Compound  Case  Functional  Remark  Result
monoclinic HfO2(001) after amination to coverages of 3.8 nm⁻² bridging NH2 and 3.8 nm⁻² bridging OH  reaction [C4H9S]* + HfCl4 → Cl* + [C4H9S]HfCl3 at a full inhibitor layer of butanethiol (bound by BuSH + NH2* → C4H9S* + NH3; 3.8 per nm²), supercell area 1.06 nm², p_gas = 10 Pa  transition-state theory on rev-vdW-DF2//r²SCAN+rVV10  not checked against measurements; from a constrained structure, not a true saddle; in the adsorbed product the ligand only bridges to the surface; the constraint may raise the top; the slab has a lower form; with estimated vibrations  log10 of the site-normalised net rate (s⁻¹) at 150 °C, parallel reactions not considered -11.9; log10 of the site-normalised net rate (s⁻¹) at 250 °C, parallel reactions not considered -9.8; log10 of the site-normalised net rate (s⁻¹) at 350 °C, parallel reactions not considered -8.3
amorphous SiO2 with 4.1 OH per nm²  reaction O-[C10H23Si]* + MoCl5 → O-MoCl4* + [C10H23Si]Cl at a full inhibitor layer of (dimethylamino)dimethyl(octyl)silane (bound by SiMe2(nOct)(NMe2) + H* → SiC10H23* + C2H7N; 2.8 per nm²), 1.45 nm² cell  optB88-vdW//r²SCAN+rVV10  not checked against measurements; one patch of a glass that a learned potential made; the slab has a lower form  energy of the transition state with respect to the separated reactants 1.60 eV; surface reaction barrier starting from the adsorbed state 2.74 eV; reaction energy to the adsorbed products, relative to the separated reactants 0.66 eV; E(separated products) − E(separated reactants) 0.92 eV
TiN(111) fully covered by NH groups sitting where the next N atoms would be  reaction N-H* + MoOCl4 → N-MoOCl3* + HCl, 0.93 nm² supercell  rev-vdW-DF2//r²SCAN+rVV10  not checked against measurements; the path was followed in a higher electronic state  reaction energy to the adsorbed products, relative to the separated reactants -0.95 eV; energy cost of desorbing the volatile by-product 0.41 eV
clean W(110)  WF6 adsorbed on a full inhibitor layer of butanethiol (bound by BuSH → C4H9S* + ½ H2; 6.1 per nm²), 1.48 nm² supercell  optB88-vdW//r²SCAN+rVV10  not checked against measurements; the adsorbed precursor is ionized, so this holds only at about one per cell  molecular adsorption energy (negative if bound) -0.94 eV